Relaxed structures from a DFT study of Zn on Ga's site next to interstitial H in GaSb (F-43m)

They can include metastable forms, forms that only their symmetry keeps from distorting, and reference structures, such as a clean host or a free molecule. Many lattices were held, and may come from another functional. Learned potentials proposed many of the starting structures, and made any amorphous part.

A supercell with the defect (31 Ga, 1 H, 32 Sb and 1 Zn atoms), relaxed in r2SCAN:
65
Lattice="0.0002 0 -12.2639 12.2651 0 -0.0002 0 -12.2653 0" pbc="T T T"
Ga 9.203 -9.203 -12.259
Ga 6.177 -6.21 -12.22
Ga 3.025 -2.986 -12.188
Sb 1.528 -10.745 -10.725
Sb 7.67 -10.733 -10.727
Sb 4.58 -7.69 -10.722
Sb 10.73 -7.669 -10.722
Sb 1.527 -4.613 -10.725
Sb 7.673 -4.606 -10.724
Sb 4.607 -1.496 -10.693
Sb 10.731 -1.542 -10.727
Ga 3.056 -12.25 -9.178
Ga 0.002 -9.203 -9.195
Ga 6.138 -9.203 -9.194
Ga 3.064 -6.136 -9.188
Ga 9.202 -6.139 -9.195
Ga 0.002 -3.068 -9.194
Ga 6.13 -3.073 -9.194
Ga 9.202 -0.003 -9.195
Sb 4.604 -10.737 -7.667
Sb 10.736 -10.737 -7.662
Sb 1.534 -7.674 -7.657
Sb 7.675 -7.669 -7.668
Sb 4.6 -4.605 -7.661
Sb 10.722 -4.6 -7.675
Sb 1.535 -1.532 -7.663
Sb 7.669 -1.542 -7.666
Ga 3.092 -9.205 -6.137
Ga 9.202 -9.203 -6.13
Ga 6.133 -6.148 -6.141
Ga 12.25 -6.121 -6.147
Ga 3.049 -3.079 -6.138
Ga 9.203 -3.068 -6.131
Ga 0.006 0.001 -6.127
Ga 6.134 -0.008 -6.138
Sb 1.533 -10.72 -4.599
Sb 7.672 -10.745 -4.604
Sb 4.623 -7.684 -4.619
Sb 10.74 -7.674 -4.599
Sb 1.508 -4.594 -4.624
Sb 7.671 -4.613 -4.605
Sb 4.584 -1.532 -4.608
Sb 10.734 -1.532 -4.598
Zn 2.796 -6.415 -3.336
Ga 3.063 -12.256 -3.07
Ga 9.219 -12.249 -3.077
Ga 6.128 -9.215 -3.089
Ga 9.209 -6.136 -3.068
Ga 12.258 -3.078 -3.083
Ga 6.209 -2.986 -3.107
Ga 12.261 -9.205 -3.04
H 3.729 -5.187 -2.405
Sb 7.675 -7.69 -1.553
Sb 4.597 -10.73 -1.536
Sb 10.73 -10.737 -1.529
Sb 1.513 -7.684 -1.51
Sb 10.736 -4.605 -1.532
Sb 1.524 -1.532 -1.549
Sb 7.704 -1.496 -1.526
Sb 4.815 -4.377 -1.318
Ga 6.131 -12.251 -0.001
Ga 3.044 -9.215 -0.005
Ga 12.256 -6.148 0
Ga 9.203 -3.073 -0.003
Ga 12.259 -0.008 0.001

A supercell with the defect (31 Ga, 1 H, 32 Sb and 1 Zn atoms), relaxed in HSE06:
65
Lattice="0.0002 0 -12.2639 12.2651 0 -0.0002 0 -12.2653 0" pbc="T T T"
Ga 9.203 -9.202 -12.258
Ga 12.256 -6.147 -12.262
Ga 12.26 -0.007 -12.262
Ga 6.177 -6.21 -12.22
Ga 3.026 -2.983 -12.186
Sb 1.528 -10.746 -10.722
Sb 7.67 -10.732 -10.727
Sb 4.579 -7.689 -10.722
Sb 10.729 -7.668 -10.722
Sb 1.528 -4.611 -10.726
Sb 7.672 -4.605 -10.725
Sb 4.608 -1.495 -10.692
Sb 10.731 -1.541 -10.727
Ga 3.056 -12.252 -9.177
Ga 0.002 -9.202 -9.194
Ga 6.139 -9.202 -9.194
Ga 3.064 -6.137 -9.187
Ga 9.201 -6.138 -9.196
Ga 0.002 -3.068 -9.193
Ga 6.131 -3.073 -9.192
Ga 9.203 -0.003 -9.194
Sb 4.604 -10.739 -7.67
Sb 10.735 -10.736 -7.662
Sb 1.533 -7.673 -7.657
Sb 7.675 -7.668 -7.668
Sb 4.6 -4.604 -7.661
Sb 10.719 -4.599 -7.678
Sb 1.534 -1.532 -7.662
Sb 7.669 -1.541 -7.666
Ga 3.093 -9.209 -6.14
Ga 9.203 -9.202 -6.13
Ga 6.134 -6.147 -6.141
Ga 12.248 -6.119 -6.149
Ga 3.049 -3.079 -6.138
Ga 9.203 -3.068 -6.13
Ga 0.006 0.001 -6.127
Ga 6.135 -0.007 -6.137
Sb 1.532 -10.72 -4.6
Sb 7.674 -10.746 -4.605
Sb 4.63 -7.694 -4.627
Sb 10.74 -7.673 -4.599
Sb 1.504 -4.59 -4.629
Sb 7.671 -4.611 -4.604
Sb 4.584 -1.531 -4.609
Sb 10.735 -1.532 -4.598
Zn 2.787 -6.434 -3.346
Ga 3.063 -12.256 -3.07
Ga 9.22 -12.252 -3.077
Ga 6.131 -9.219 -3.088
Ga 9.21 -6.136 -3.068
Ga 12.259 -3.079 -3.083
Ga 6.21 -2.983 -3.106
Ga 12.257 -9.209 -3.039
H 3.731 -5.162 -2.402
Sb 7.675 -7.689 -1.553
Sb 4.597 -10.731 -1.535
Sb 10.727 -10.739 -1.528
Sb 1.505 -7.694 -1.502
Sb 10.736 -4.604 -1.533
Sb 1.523 -1.531 -1.549
Sb 7.705 -1.495 -1.525
Sb 4.815 -4.372 -1.317
Ga 6.133 -12.252 0
Ga 3.044 -9.219 -0.002
Ga 9.204 -3.073 -0.002

A supercell with the defect (31 Ga, 1 H, 32 Sb and 1 Zn atoms), relaxed in PBEsol:
65
Lattice="0.0002 0 -12.2639 12.2651 0 -0.0002 0 -12.2653 0" pbc="T T T"
Ga 9.205 -9.202 -12.255
Ga 12.258 -6.146 -12.26
Ga 6.165 -6.225 -12.231
Ga 3.029 -2.98 -12.184
Sb 1.524 -10.752 -10.725
Sb 7.671 -10.733 -10.726
Sb 4.574 -7.697 -10.719
Sb 10.73 -7.666 -10.72
Sb 1.53 -4.611 -10.724
Sb 7.661 -4.611 -10.736
Sb 4.608 -1.491 -10.688
Sb 10.728 -1.547 -10.727
Ga 3.056 -12.247 -9.171
Ga 0.002 -9.206 -9.196
Ga 6.142 -9.202 -9.192
Ga 3.064 -6.137 -9.186
Ga 9.199 -6.133 -9.198
Ga 0.004 -3.068 -9.192
Ga 6.129 -3.077 -9.196
Ga 9.203 -0.005 -9.194
Sb 4.605 -10.734 -7.664
Sb 10.736 -10.738 -7.661
Sb 1.535 -7.678 -7.658
Sb 7.677 -7.666 -7.667
Sb 4.601 -4.606 -7.66
Sb 10.722 -4.598 -7.675
Sb 1.536 -1.533 -7.659
Sb 7.67 -1.547 -7.669
Ga 3.096 -9.202 -6.131
Ga 9.201 -9.206 -6.13
Ga 6.136 -6.146 -6.139
Ga 12.248 -6.13 -6.149
Ga 3.047 -3.084 -6.135
Ga 9.205 -3.068 -6.128
Ga 0.007 0 -6.125
Ga 6.133 -0.015 -6.141
Sb 7.672 -10.752 -4.608
Sb 1.533 -10.718 -4.599
Sb 4.625 -7.682 -4.615
Sb 10.739 -7.678 -4.598
Sb 1.51 -4.606 -4.623
Sb 7.672 -4.611 -4.603
Sb 4.581 -1.533 -4.609
Sb 10.738 -1.533 -4.596
Zn 2.812 -6.414 -3.32
Ga 3.063 -12.255 -3.07
Ga 9.226 -12.247 -3.076
Ga 6.13 -9.223 -3.092
Ga 9.211 -6.137 -3.068
Ga 12.262 -3.084 -3.085
Ga 6.213 -2.98 -3.104
Ga 0.001 -9.202 -3.037
H 3.678 -5.101 -2.455
Sb 7.678 -7.697 -1.558
Sb 1.524 -1.533 -1.552
Sb 4.597 -10.731 -1.535
Sb 10.733 -10.734 -1.527
Sb 1.517 -7.682 -1.507
Sb 10.737 -4.606 -1.532
Sb 7.709 -1.491 -1.525
Sb 4.815 -4.371 -1.318
Ga 6.133 -12.252 0.001
Ga 3.04 -9.223 -0.002
Ga 9.2 -3.077 -0.003
Ga 12.257 -0.015 0

A supercell with the defect (31 Ga, 1 H, 32 Sb and 1 Zn atoms), relaxed in RPBE:
65
Lattice="0.0002 0 -12.2639 12.2651 0 -0.0002 0 -12.2653 0" pbc="T T T"
Ga 3.039 -9.233 -12.259
Ga 9.207 -9.202 -12.251
Ga 12.256 -6.143 -12.255
Ga 6.149 -6.244 -12.248
Ga 3.026 -2.977 -12.182
Sb 7.646 -4.622 -10.751
Sb 1.518 -10.761 -10.723
Sb 7.672 -10.735 -10.725
Sb 4.569 -7.704 -10.715
Sb 10.73 -7.666 -10.716
Sb 1.531 -4.61 -10.722
Sb 10.723 -1.553 -10.727
Sb 4.608 -1.489 -10.685
Ga 3.056 -12.244 -9.166
Ga 0.004 -9.207 -9.194
Ga 6.145 -9.202 -9.19
Ga 3.063 -6.138 -9.183
Ga 9.192 -6.129 -9.205
Ga 0.006 -3.066 -9.191
Ga 6.128 -3.084 -9.203
Ga 9.203 -0.007 -9.194
Sb 4.608 -10.73 -7.66
Sb 10.736 -10.74 -7.661
Sb 1.536 -7.68 -7.654
Sb 7.681 -7.666 -7.667
Sb 4.601 -4.607 -7.659
Sb 10.718 -4.596 -7.68
Sb 7.67 -1.553 -7.674
Sb 1.537 -1.531 -7.656
Ga 12.242 -6.129 -6.155
Ga 0.01 -12.26 -6.122
Ga 3.104 -9.194 -6.123
Ga 9.203 -9.207 -6.128
Ga 6.142 -6.143 -6.141
Ga 3.046 -3.086 -6.135
Ga 9.206 -3.066 -6.127
Ga 6.131 -0.023 -6.145
Sb 7.673 -10.761 -4.614
Sb 1.536 -10.711 -4.596
Sb 4.641 -7.676 -4.606
Sb 10.743 -7.68 -4.596
Sb 1.506 -4.608 -4.626
Sb 7.675 -4.61 -4.602
Sb 4.578 -1.535 -4.608
Sb 10.741 -1.531 -4.596
Zn 2.822 -6.409 -3.31
Ga 3.063 -12.254 -3.07
Ga 9.231 -12.243 -3.076
Ga 6.137 -9.233 -3.094
Ga 9.214 -6.138 -3.07
Ga 12.263 -3.086 -3.086
Ga 6.215 -2.977 -3.106
Ga 0.01 -9.194 -3.028
H 3.655 -5.041 -2.478
Sb 7.682 -7.704 -1.564
Sb 1.524 -1.535 -1.554
Sb 4.598 -10.733 -1.534
Sb 10.737 -10.73 -1.525
Sb 1.526 -7.676 -1.491
Sb 10.738 -4.607 -1.531
Sb 7.712 -1.489 -1.525
Sb 4.806 -4.372 -1.327
Ga 6.133 -12.254 0.001
Ga 9.194 -3.084 -0.005
Ga 12.252 -0.023 -0.002
